{"compound": "ordered Na0.75Li0.25S", "space_group": "C222, no. 21", "method": "DFT-r2SCAN", "enthalpy of mixing ΔH_mix from the I4/mmm end members LiS and NaS [meV/atom]": 12.41}
{"compound": "ordered Na0.25Li0.75S", "space_group": "C222, no. 21", "method": "BLYP", "remark": "doubtful: it includes the strain energy of another functional's geometry", "enthalpy of mixing ΔH_mix from the I4/mmm end members LiS and NaS [meV/atom]": 21.42}